First-principles data

wurtzite GaN, defect pair of Mn incorporated on the Ga sublattice and a H interstitial defect, charge +1, Cs symmetry, local vibrational mode: the 2nd highest of 4, a bend or wag of H across its bond to N by r2SCAN (remark: may lie within the host's longitudinal optical band) -> ν<sub>harm</sub>(¹⁵N) − ν<sub>harm</sub>(¹⁴N) for substitution of one N at a distance of 1.02 Å from the defect H -5.6 cm⁻¹
alpha-Al<sub>2</sub>O<sub>3</sub>, defect pair of an Al vacancy and a H interstitial defect, charge 0, spin 1, about C1 symmetry, nucleus: H with 1 O at 0.98 Å, part of the defect, 3.22 Å from the atom with the most spin by HSE06 (remark: the ground state is unsure) -> A<sub>iso</sub>(¹H) -0.24 MHz, ¹H dipolar hyperfine coupling T (A∥ = a<sub>iso</sub> + 2T) 2.70 MHz, Voronoi spin population of the atom 0.004 electrons
oxygen vacancy (V_O) in the vicinity of the β-Ga<sub>2</sub>O<sub>3</sub>(-201)/amorphous SiO<sub>2</sub> interface, 1.0 Å into the β-Ga2O3 from interface 1, total charge 0, reaction: the O vacancy + H2 → 2 H on its cations by HISS (remark: one path at one site in one model; a lower spin state wasn't relaxed; not checked against measurements) -> initial-state energy relative to the isolated neutral site and gas-phase H<sub>2</sub> 2.74 eV, E<sub>FS</sub> relative to neutral site + H<sub>2</sub>(g) -1.60 eV
splitting of Ti(HCl)(NH)Cl* into Ti(NH)Cl* + HCl* on the mixed nitrogen/titanium-terminated TiN(100) surface by RPBE//rev-vdW-DF2 (remark: freeing the products takes more than this barrier; a reactant or product has no intact minimum) -> activation energy from the adsorbed reactant 0.09 eV
bare Ru(0001), tetrakis(dimethylamido)hafnium adsorbed on a full inhibitor layer of trichloro(propyl)silane (bound by Si(nPr)Cl3 → SiC3H7Cl* + 2 Cl*; 1.3 per nm²), 1.57 nm² cell by transition-state theory on optB88-vdW//r2SCAN+rVV10 (remark: not checked against measurements; the inhibitors move aside, over an unknown barrier; with estimated vibrations) -> activation energy for molecular desorption from the Arrhenius equation at 250 °C 1.69 eV, log10 of the rate constant for non-dissociative desorption in s⁻¹ at 150 °C 3.5, log10 of the rate constant for non-dissociative desorption in s⁻¹ at 250 °C 7.3, log10 of the rate constant for non-dissociative desorption in s⁻¹ at 350 °C 9.9
the gas-phase ion-pair formation e⁻ + GeFBr2 → GeFBr⁺ + Br⁻ + e⁻ by B2GP-PLYP-D3(BJ)//ωB97X-D3(BJ) (remark: not checked against measurements) -> thermodynamic threshold (T = 0 K) 8.42 eV
δ′-Ti2N [I41/amd], r2SCAN structure by LAK -> ρ₀λ product along a (constant mean free path approximation) 15.4 ×10⁻¹⁶ Ω m², product of bulk resistivity and electron mean free path for current along c, with constant mean free path 24.2 ×10⁻¹⁶ Ω m², ρλ product (constant mean free path, from the direction-averaged conductivity) 17.5 ×10⁻¹⁶ Ω m²
rock salt-type GaN:Sc (50% of cations), fully relaxed Ga<sub>24</sub>Sc<sub>24</sub>N<sub>48</sub> supercell, one special quasi-random structure by HSE06 on r2SCAN+rVV10 geometries (remark: the same calculation in r2SCAN+rVV10 missed its lab check) -> energy above the wurtzite phase 200.5 meV per formula unit
a-SiO<sub>2</sub> (4.1 OH/nm²), band of the C-H stretch of CH3 bonded to N (the lower in wavenumber of 2 such; 2 modes per cell) at the reacting site after the step O-H* + SiMe2(NMe2)2 → O-SiMe(NMe2)2* + CH4, A<sub>cell</sub> = 1.5 nm² by rev-vdW-DF2 (remark: one small patch, and a learned potential made the glass; the product may have lower forms) -> mean internuclear distance r of the bonds taking part in the stretch 1.111 Å
low-density non-crystalline InGaZnO<sub>4</sub> (mass density 5.24 g/cm³), O atom (bonded to 3 In and 1 Ga; to 2 In and 1 Ga without the defect; 2.63 Å from the defect) at an O vacancy holding one H (charge -1; as H on metal; the missing O was bonded to 2 In and 1 Ga; nearest metals Ga at 1.8 Å, In at 2.2 Å, In at 2.5 Å, Ga at 3.2 Å and In at 3.5 Å) by r2SCAN (remark: not checked against measurements; a learned potential made the glass; metals trap two of the electrons, and in HSE06 such forms are almost never as stable as charge +1; includes a lasting rearrangement of the glass; without the cell's charged background, about 0.2 eV higher per unit of positive charge; with the core hole its sign may differ) -> initial-state contribution to the O 1s binding energy shift from the average over O atoms in the defect-free film 0.15 eV, initial-state contribution to the O 1s binding energy shift, referenced to the same atom with no defect present 0.38 eV
silicon and titanium co-doped tetragonal-phase HfO<sub>2</sub> (P42/nmc), at 3.12% and 3.12% of cation sites, respectively, fully relaxed Hf<sub>30</sub>SiTiO<sub>64</sub> supercell, one special quasi-random structure by r2SCAN (remark: not checked against measurements; the tetragonal cell is distorted, and is tetragonal only on average) -> shortest pseudocubic lattice parameter 5.051 Å, intermediate pseudocubic lattice parameter 5.052 Å, longest pseudocubic lattice constant 5.206 Å
HCl/cubic TaN(100) adsorption system (bare surface, distorted), coverage 0.65 per nm², reacted: split into Cl (on Ta) and H (on Ta), 1 Cl-H bond opened by r2SCAN+rVV10 (remark: the thin slab distorts; the surface is metastable, as it has a lower form) -> shortest Cl_ads–Ta_surf bond distance 2.39 Å, shortest H_ads–Ta_surf bond distance 1.78 Å
amorphous WO<sub>3</sub> with 4.1 OH/nm² (model of the native oxide on W), reaction O-H* + MoO2(acac)2 → O-MoO2(acac)* + Hacac (MoO2(acac)2 = bis(acetylacetonato)dioxomolybdenum), slab cell with a surface area of 1.46 nm² by optB88-vdW//r2SCAN+rVV10 (remark: not checked against measurements; one patch of a glass that a learned potential made) -> ΔE<sub>r</sub> for non-interacting reactants going to non-interacting products -0.96 eV
solid Zr(C4H9Se)2(C5H5)2 (C4H9Se has SMILES CC(C)(C)[Se-]), crystalline molecular solid of P41212 symmetry, 4 formula units per primitive unit cell by rev-vdW-DF2 (remark: this method missed its lab check on differences between like compounds) -> zero-point contribution to ΔH<sub>sub</sub> -4.5 kJ/mol
zinc-blende GaAs [F-43m], Ru on Ga's site, net spin 0 μB at charge +1 and 1 μB at charge 0 by HSE06 (remark: such barriers missed their lab check, and real ones can be far lower) -> Marcus activation energy for electron capture by the defect in charge state +1 0.49 eV, hole capture barrier E<sub>b</sub> (classical, CCD, initial charge state q = 0) 0.38 eV, hole capture barrier from Marcus theory (initial charge state 0) 0.28 eV
reaction MoCp(CO)* → Mo(Cp)* + CO* on Mo(110) by harmonic transition-state theory on optB88-vdW//rev-vdW-DF2 (remark: the same calculation in rev-vdW-DF2 missed its lab check on barriers; close to its periodic image, so may depend on the cell's size) -> 200 °C forward rate constant, log10(k/s⁻¹) 3.8, 300 °C forward rate constant, log10(k/s⁻¹) 5.7, 400 °C forward rate constant, log10(k/s⁻¹) 7.0
single Ru atom on bicrystalline freestanding monolayer h-BN, 21.8° tilt boundary, 5-7 ring structure with B-B bonds, at the highest point of the minimum-energy path through the sheet by r2SCAN+rVV10 -> height above the mid-plane of the sheet 0.50 Å, Bader effective charge of Ru, positive for electron loss 0.03 e, Hirshfeld magnetic moment of Ru 0.00 Bohr magnetons, total magnetisation 0 Bohr magnetons, shortest ruthenium–boron distance 1.91 Å, shortest ruthenium–nitrogen distance 1.92 Å
half-Heusler MgCuSb [No. 216], r2SCAN-optimized geometry by r2SCAN+SOC + Boltzmann transport with a constant mean free path (remark: the same calculation in r2SCAN missed its lab check) -> ordinary low-field Hall coefficient R<sub>H</sub> at 295 K (negative for electrons) -5.65 ×10⁻¹⁰ m³/C
reaction Hf(N(CH3)2)* → Hf(CH3NCH2)* + H* on Hf/N-terminated HfN(100) by rev-vdW-DF2 (remark: this method missed its lab check; the program warned about an electronic state; the barrier may be too low, as DFT didn't follow the whole path) -> activation energy from the adsorbed reactant 0.52 eV
Gd-doped monoclinic ZrO<sub>2</sub> (P21/c) with Gd on 6.25% of cation sites and charge-compensating vacancies on 1.56% of O sites, epitaxial constraint: polar phase (001), biaxial strain -2%, orientation of lowest energy for this phase, 1 SQS, Zr<sub>30</sub>Gd<sub>2</sub>O<sub>63</sub> by r2SCAN+rVV10 -> mean BEC of Gd 3.98 e, mean BEC of Zr 5.28 e, mean BEC of O -2.64 e
In-Ga-Zn oxide (amorphous, 5:1:3 metal atomic ratio), In atom (with a share of the trapped electrons; neighbours O at 2.06, 2.13 and 2.20 Å; nearest metal Zn at 2.56 Å; 2.83 Å from the defect) at interstitial H (charge -1; as a hydroxyl; nearest metals Zn at 2.7 Å, In at 2.8 Å, In at 2.8 Å, In at 2.8 Å and Zn at 2.9 Å) by HSE06 on r2SCAN geometries (remark: such values missed their lab check, which had only other elements; a learned potential made the glass; it may ionize in a larger cell; metals trap two of the electrons, and in HSE06 such forms are almost never as stable as charge +1; includes a lasting rearrangement of the glass) -> ¹¹⁵In quadrupole coupling C_Q (eQV_zz/h) -453 MHz, electric field gradient asymmetry parameter 0.53
polar orthorhombic (Pca21) Hf<sub>0.5</sub>Zr<sub>0.5</sub>O<sub>2</sub> with Sc on 6.25% of the cation sites and compensating vacancies on 1.56% of the O sites, epitaxial constraint: polar phase (001), biaxial strain -1%, orientation of lowest energy for this phase, 1 SQS, Hf<sub>15</sub>Zr<sub>15</sub>Sc<sub>2</sub>O<sub>63</sub> by HSE06 on r2SCAN+rVV10 geometries (remark: not checked against measurements) -> total energy difference with respect to the Pca2_1 ferroelectric film 0.0 meV per formula unit
bromine-passivated (2×1) reconstruction of the silicon (001) surface, outside the reaction site, reaction AsH3(g) → AsH2* + H* (dissociative adsorption) at the two atoms of one dimer (bare Si and bare Si), lateral cell area of 2.36 nm² by RPBE//r2SCAN+rVV10 (remark: not checked against measurements) -> reactant adsorption energy (negative if bound) -0.42 eV, ΔE<sub>rxn</sub> from the separated reactants to the product -1.79 eV
β-Si<sub>3</sub>N<sub>4</sub> [No. 176], Cd incorporated on the Si sublattice, net spin moment: 1 μB for charge +1, 2 μB for charge 0 by DD-r2SCAN (remark: the spin is unsure; a lower electronic state was found; one vibration describes it poorly; such values missed their lab check) -> ħΩ (charge +1, +1/0 configuration coordinate) 79 meV, Huang–Rhys factor S for relaxation in charge state 0 from the geometry of charge state +1 110, ħΩ (charge 0, +1/0 configuration coordinate) 37 meV, free-to-bound emission linewidth at 0 K (electron capture in charge state +1) 0.90 eV
gas-phase reaction ZrBr(OMe)3 → Zr(OMe)3 + Br by ωB97M(2)//PBE0-D3(BJ) (remark: not checked against measurements) -> BDE at 298 K 437.4 kJ/mol
Al5Mo [R-3c], r2SCAN structure by LAK -> Sharvin conductance per unit area through the (0001) plane 0.374 ×10¹⁵ S/m², Sharvin conductance per unit area through the (10-10) plane 0.345 ×10¹⁵ S/m², Sharvin conductance per unit area through the (11-20) plane 0.341 ×10¹⁵ S/m², Sharvin conductance per unit area through the (10-11) plane 0.346 ×10¹⁵ S/m²
Al3Ti [I4/mmm], interstitial Al, Al-Al dumbbell on Al's site, oriented about ⟨001⟩, D022 structure by PBEsol + dilute-defect thermodynamics (remark: not checked against measurements) -> Arrhenius formation energy at 300 °C at exact stoichiometry 2.33 eV, Arrhenius formation energy at 300 °C in Al-rich material (0.2 at.% excess Al) 2.01 eV, Arrhenius formation energy at 300 °C in Ti-rich material (0.2 at.% excess Ti) 2.65 eV
solid Sn(C10H22Se2)Cl4 (C10H22Se2 has SMILES CCCC[Se]CC[Se]CCCC), molecular crystal, space group C2/c, 2 formula units per primitive cell by rev-vdW-DF2 (remark: this method missed its lab check on differences between like compounds; this functional's sublimation energies depend on the pseudopotentials) -> sublimation energy excluding zero-point and thermal contributions 185.8 kJ/mol, heat of sublimation at 298 K 181.5 kJ/mol, crystal dissociation energy into unrelaxed monomers 198.1 kJ/mol, energy of the gas-phase optimised molecule relative to the isolated molecule in its crystal conformation -12.4 kJ/mol
La<sub>2</sub>Al<sub>3</sub>Ge<sub>4</sub> [No. 64], at the r2SCAN equilibrium geometry, lattice constants ordered a < c < b by r2SCAN + Boltzmann transport with a constant mean free path (remark: not checked against measurements) -> three-axis average of the transverse orbital MR at a field-mean free path product of 100 T nm 2.8 %, three-axis average of the transverse orbital MR at a field-mean free path product of 1000 T nm 58 %, longitudinal orbital magnetoresistance Δρ/ρ at Bℓ = 100 T nm, averaged over three axes 1.3 %, longitudinal orbital magnetoresistance Δρ/ρ at Bℓ = 1000 T nm, averaged over three axes 21 %
In-Ga-Zn oxide (amorphous, 1:1:4 metal atomic ratio), 19 non-hydroxyl O atoms (those within 4 Å of the defect) at an O vacancy holding two H (charge +2; as one H on metal and a hydroxyl; the missing O was bonded to 1 In and 3 Zn; nearest metals Zn at 1.9 Å, Zn at 2.0 Å, Zn at 2.4 Å, In at 2.6 Å and Ga at 3.1 Å) by r2SCAN (remark: not checked against measurements; a learned potential made the glass; without the cell's charged background, about 0.2 eV higher per unit of positive charge) -> average defect-induced change in the initial-state O 1s binding energy of the same atoms 0.17 eV
4H-SiC [P63mc], S on C's site, 4H polytype, charge 0, on the C site with 4 Si at 1.88 to 1.90 Å, atom: C with 4 Si at 1.84 to 1.90 Å, 3.2 Å from the defect by r2SCAN ΔSCF (remark: such values missed their lab check) -> C 1s XPS chemical shift vs. the equivalent site in the defect-free crystal 0.30 eV, C 1s core-level binding energy shift relative to the average over C sites in the perfect crystal 0.28 eV, initial-state contribution to the C 1s core-level shift relative to the same site in the perfect crystal 0.33 eV, ΔE<sub>B</sub>(C 1s) due to final-state effects (vs. the same site in the pristine host) -0.03 eV
reaction of [Cr(H<sub>2</sub>O)<sub>6</sub>]³⁺ with H<sub>2</sub>PO<sub>4</sub>⁻ in water to give [Cr(H<sub>2</sub>PO<sub>4</sub>)(H<sub>2</sub>O)<sub>5</sub>]²⁺ and H<sub>2</sub>O, ligand, in any protonation state: phosphate by PBE0-D3(BJ)/SMD//B3LYP-D4 with 12 explicit outer waters (remark: the same calculation in ωB97M-V/SMD missed its lab check; the method's mean absolute error on like measurements is 2.2 log units) -> common logarithm of the equilibrium binding constant at 25 °C 2.4